Calculated properties

[DD-r²SCAN] ordered Hf0.5Zr0.5O2 (space group Pc, #7), Si_Hf-Vac_O, O site, 2 Hf + 1 Zr neighbours at a mean 2.11 Å, net moment 0 μB at charge +2 and 1 μB at charge +1 (remark: one charge is never the lowest (negative U); the host also self-traps holes; such barriers missed their lab check, and real ones can be far lower): Marcus capture barrier (hole capture at charge +1) = 2.11 eV
[DFT-r2SCAN] C (space group Fd-3m), Si on C's site next to a vacancy of C, net spin 1 μB at charge +1 and 2 μB at charge 0 (remark: one charge would lose its carrier to a band; from an extrapolated curve; such barriers missed their lab check, and real ones can be far lower): Marcus capture barrier (hole capture at charge 0) = 0.03 eV
[DFT-HSE06] c-silicon, N_Si-Ni_i, net magnetization 0 μB (q = +1), 1 μB (q = 0), metastable geometry for q = 0 (remark: a lower electronic state was found; such barriers missed their lab check, and real ones can be far lower): Marcus capture barrier (electron capture at charge +1) = 0.17 eV, classical capture barrier from the configuration-coordinate curves (hole capture at charge 0) = 0.00 eV, Marcus capture barrier (hole capture at charge 0) = 0.01 eV
[DFT-r2SCAN] 4H-SiC (space group P63mc), Be on Si's site next to Mg on Si's site, on the quasi-cubic site of Si and the quasi-cubic site of Si, net spin 0 μB at charge -2 and 1 μB at charge -3, in a metastable form at charge -3 (remark: the spin is unsure; the pair isn't bound at some charges; other motions may carry the capture; such barriers missed their lab check, and real ones can be far lower): Marcus capture barrier (hole capture at charge -3) = 0.87 eV
[HISS] baddeleyite-type hafnium oxide, Ba_Hf-F_O, O site, CN = 3 (Hf), d_avg = 2.08 Å, M = 1 μB (q = 0), 0 μB (q = -1) (remark: one charge is never the lowest (negative U); the host also self-traps holes; such barriers missed their lab check, and real ones can be far lower): Marcus capture barrier (hole capture at charge -1) = 0.01 eV
[DFT-HSE06] α-quartz silica, C_Si-Ge_Si, spin state with total moment 1 μB for defect charge +1 and 0 μB for defect charge 0 (remark: other motions may carry the capture; one vibration describes it poorly; from an extrapolated curve; such barriers missed their lab check, and real ones can be far lower): Marcus capture barrier (electron capture at charge +1) = 2.01 eV
[DFT-HSE06] diamond-cubic germanium, B_Ge-Vac_Ge, spin state with total moment 0 μB for defect charge -1 and 1 μB for defect charge -2 (remark: the spin is unsure; the pair isn't bound at some charges; other motions may carry the capture; depends on the cell's size; such barriers missed their lab check, and real ones can be far lower): Marcus capture barrier (hole capture at charge -2) = 0.40 eV
[HISS] α-alumina (space group R-3c, #167), Ta_Al center, spin state with total moment 3 μB for defect charge -1 and 2 μB for defect charge -2 (remark: one vibration describes it poorly; from an extrapolated curve; such barriers missed their lab check, and real ones can be far lower): Marcus capture barrier (electron capture at charge -1) = 0.31 eV
[DD-r²SCAN] wurtzite aluminum nitride, Ti_Al-H_i, net magnetization 0 μB (q = +2), 1 μB (q = +1), metastable geometry for q = +2 (remark: one charge is never the lowest (negative U); the pair isn't bound at some charges; such barriers missed their lab check, and real ones can be far lower): Marcus capture barrier (electron capture at charge +2) = 2.05 eV, classical capture barrier from the configuration-coordinate curves (hole capture at charge +1) = 1.13 eV, Marcus capture barrier (hole capture at charge +1) = 0.95 eV
[DD-r²SCAN] monoclinic zirconia (space group P2_1/c, #14), Pt_Zr center, spin state with total moment 1 μB for defect charge +1 and 0 μB for defect charge 0 (remark: the host also self-traps holes; such barriers missed their lab check, and real ones can be far lower): Marcus capture barrier (hole capture at charge 0) = 0.01 eV
[DFT-HSE06] β-gallium oxide (space group C2/m, #12), Li_Ga-Vac_O, Ga site: 4-fold O coordination, mean distance 1.84 Å, O site: 3-fold Ga coordination, mean distance 1.91 Å, net moment 2 μB (q = +2) and 1 μB (q = +1) (remark: the carrier changes its orbital on the way; from an extrapolated curve; such barriers missed their lab check, and real ones can be far lower): Marcus capture barrier (electron capture at charge +2) = 1.17 eV
[DD-r²SCAN] InGaZnO4 (IGZO) (space group P2/m, #10), F_O-F_i, ordered cations, at the O site with nearest neighbours 2 Ga + 2 Zn (d_avg = 1.99 Å), spin moment 1 μB in the +1 charge state and 0 μB in the 0 charge state (remark: from an extrapolated curve; such barriers missed their lab check, and real ones can be far lower): Marcus capture barrier (electron capture at charge +1) = 0.42 eV, classical capture barrier from the configuration-coordinate curves (hole capture at charge 0) = 0.00 eV, Marcus capture barrier (hole capture at charge 0) = 0.03 eV
[DFT-r2SCAN] c-indium oxide, Se_O center, spin state with total moment 0 μB for defect charge +2 and 1 μB for defect charge +1 (remark: one charge is never the lowest (negative U); the host also self-traps holes; from an extrapolated curve; such barriers missed their lab check, and real ones can be far lower): Marcus capture barrier (hole capture at charge +1) = 0.02 eV
[DFT-r2SCAN] hexagonal germanium dioxide, Vac_Ge center, spin state with total moment 1 μB for defect charge -3 and 0 μB for defect charge -4 (remark: one charge is never the lowest (negative U); an unsure charge correction; one vibration describes it poorly; from an extrapolated curve; such barriers missed their lab check, and real ones can be far lower): Marcus capture barrier (electron capture at charge -3) = 0.04 eV, classical capture barrier from the configuration-coordinate curves (hole capture at charge -4) = 1.79 eV, Marcus capture barrier (hole capture at charge -4) = 0.54 eV
[DFT-HSE06] zinc blende gallium arsenide (space group F-43m, #216), Rh_i center, spin state with total moment 1 μB for defect charge 0 and 0 μB for defect charge -1 (remark: other motions may carry the capture; one vibration describes it poorly; such barriers missed their lab check, and real ones can be far lower): Marcus capture barrier (hole capture at charge -1) = 0.21 eV
[DFT-r2SCAN] alpha-tin monoxide (space group P4/nmm, #129), Vac_O center, spin state with total moment 1 μB for defect charge +1 and 0 μB for defect charge 0 (remark: one charge is never the lowest (negative U); the carrier changes its orbital on the way; from an extrapolated curve; such barriers missed their lab check, and real ones can be far lower): Marcus capture barrier (electron capture at charge +1) = 0.00 eV, classical capture barrier from the configuration-coordinate curves (hole capture at charge 0) = 0.10 eV, Marcus capture barrier (hole capture at charge 0) = 0.10 eV
[HISS] ZB indium phosphide, Cu_In center, spin state with total moment 2 μB for defect charge 0 and 1 μB for defect charge -1 (remark: such barriers missed their lab check, and real ones can be far lower): Marcus capture barrier (hole capture at charge -1) = 0.04 eV
[DD-r²SCAN] zinc-blende GaP (space group F-43m), As on Ga's site, net spin 0 μB at charge +2 and 1 μB at charge +1 (remark: the same atoms are lower as another defect; such barriers missed their lab check, and real ones can be far lower): Marcus capture barrier (electron capture at charge +2) = 1.92 eV, classical capture barrier from the configuration-coordinate curves (hole capture at charge +1) = 0.33 eV, Marcus capture barrier (hole capture at charge +1) = 0.26 eV
[DD-r²SCAN] hexagonal lanthanum oxide, Ti_La center, spin state with total moment 0 μB for defect charge +1 and 1 μB for defect charge 0 (remark: the carrier changes its orbital on the way; such barriers missed their lab check, and real ones can be far lower): Marcus capture barrier (electron capture at charge +1) = 0.00 eV
[DFT-HSE06] β-silicon nitride, C_Si-Vac_N, N site, CN = 3 (Si), d_avg = 1.73 Å, M = 0 μB (q = +3), 1 μB (q = +2) (remark: one charge is never the lowest (negative U); the carrier changes its orbital on the way; such barriers missed their lab check, and real ones can be far lower): Marcus capture barrier (electron capture at charge +3) = 0.86 eV, classical capture barrier from the configuration-coordinate curves (hole capture at charge +2) = 0.09 eV, Marcus capture barrier (hole capture at charge +2) = 0.06 eV
[DFT-HSE06] rutile titanium dioxide (space group P4_2/mnm, #136), Tc_Ti center, spin state with total moment 3 μB for defect charge -2 and 4 μB for defect charge -3 (remark: the carrier moves to other atoms on the way, and a lower barrier may exist; depends on the cell's size; from an extrapolated curve; such barriers missed their lab check, and real ones can be far lower): Marcus capture barrier (electron capture at charge -2) = 0.04 eV
[DD-r²SCAN] zinc blende ZnSe (space group F-43m, #216), Sn_Zn center, spin state with total moment 0 μB for defect charge +2 and 1 μB for defect charge +1 (remark: such barriers missed their lab check, and real ones can be far lower): Marcus capture barrier (electron capture at charge +2) = 0.37 eV, classical capture barrier from the configuration-coordinate curves (hole capture at charge +1) = 0.41 eV, Marcus capture barrier (hole capture at charge +1) = 0.28 eV
[DD-r²SCAN] zinc blende ZnTe, Cu_Zn center, spin state with total moment 1 μB for defect charge 0 and 0 μB for defect charge -1 (remark: such barriers missed their lab check, and real ones can be far lower): Marcus capture barrier (hole capture at charge -1) = 0.18 eV
[DD-r²SCAN] wurtzite gallium nitride, Be_Ga-Zn_Ga, spin state with total moment 1 μB for defect charge +1 and 0 μB for defect charge 0 (remark: one charge is never the lowest (negative U); from an extrapolated curve; such barriers missed their lab check, and real ones can be far lower): Marcus capture barrier (electron capture at charge +1) = 0.64 eV, classical capture barrier from the configuration-coordinate curves (hole capture at charge 0) = 0.02 eV, Marcus capture barrier (hole capture at charge 0) = 0.02 eV
[DD-r²SCAN] cubic BAs (space group F-43m), Cr on B's site, net spin 3 μB at charge 0 and 4 μB at charge -1 (remark: such barriers missed their lab check, and real ones can be far lower): Marcus capture barrier (electron capture at charge 0) = 0.42 eV, Marcus capture barrier (hole capture at charge -1) = 1.65 eV
[DD-r²SCAN] cubic yttrium oxide (space group Ia-3, #206), Zn_Y center, on Y bonded to 6 O at 2.28 Å on average, magnetization 3 μB per cell at charge +2 and 2 μB per cell at charge +1, not the lowest-energy form at charge +2 (remark: the same atoms are lower as another defect; the carrier changes its orbital on the way; the host also self-traps holes; such barriers missed their lab check, and real ones can be far lower): Marcus capture barrier (hole capture at charge +1) = 0.05 eV
[HISS] zinc blende cadmium telluride, Sb_Cd center, spin state with total moment 0 μB for defect charge +1 and 1 μB for defect charge 0 (remark: one vibration describes it poorly; from an extrapolated curve; such barriers missed their lab check, and real ones can be far lower): Marcus capture barrier (electron capture at charge +1) = 0.06 eV
[HISS] tetragonal strontium titanate, Re_Ti center, spin state with total moment 0 μB for defect charge +3 and 1 μB for defect charge +2 (remark: depends on the cell's size; may include a distortion of the host itself; such barriers missed their lab check, and real ones can be far lower): Marcus capture barrier (electron capture at charge +3) = 0.13 eV, classical capture barrier from the configuration-coordinate curves (hole capture at charge +2) = 0.37 eV, Marcus capture barrier (hole capture at charge +2) = 0.35 eV
[DFT-HSE06] B4 zinc oxide, Ni_Zn center, spin state with total moment 3 μB for defect charge +1 and 2 μB for defect charge 0 (remark: such barriers missed their lab check, and real ones can be far lower): Marcus capture barrier (electron capture at charge +1) = 0.10 eV, Marcus capture barrier (hole capture at charge 0) = 0.00 eV
[DD-r²SCAN] Si2N2O (disilicon dinitride oxide) (space group Cmc2_1, #36), Ni_Si center, spin state with total moment 3 μB for defect charge -1 and 2 μB for defect charge -2 (remark: such barriers missed their lab check, and real ones can be far lower): Marcus capture barrier (hole capture at charge -2) = 2.36 eV
[DD-r²SCAN] zinc blende Si0.5Ge0.5, Vac_Ge-O_i, chemically ordered alloy, total spin moment of 0 μ_B in the 0 charge state and 1 μ_B in the -1 charge state, with the -1 state in a metastable geometry (remark: such barriers missed their lab check, and real ones can be far lower): Marcus capture barrier (electron capture at charge 0) = 0.27 eV, Marcus capture barrier (hole capture at charge -1) = 0.35 eV